Simulation summary

When MoTaAsP (Imm2, #44) is calculated with PET-OMat-S (machine-learned potential), the Voigt–Reuss–Hill shear modulus is 88.05 GPa, the Young's modulus (Voigt–Reuss–Hill average) is 228.7 GPa, the Poisson's ratio (Voigt–Reuss–Hill average) is 0.298, the longitudinal wave speed cL in a polycrystal is 5.579 km s⁻¹, the polycrystalline transverse sound velocity is 2.990 km s⁻¹ and the elastic-constant Debye temperature TD is 393.4 K.

When Ru5Ti2 (R-3m, #166) is calculated with GAM, the electronic density of states near the Fermi level (within about 0.2 eV) is 1.212 states/eV per atom.

When T′-CuLa2O4 (I4/mmm, #139) is calculated with mBEEF, the electronic density of states near the Fermi level (within about 0.2 eV) is 0.107 states/eV per atom.

When FrLiHgSe2 (I-4m2) is calculated with r2SCAN, the hole eff. mass (directional harmonic avg.) is 0.437 m_e and the 50th-percentile optical transition energy is 5.302 eV.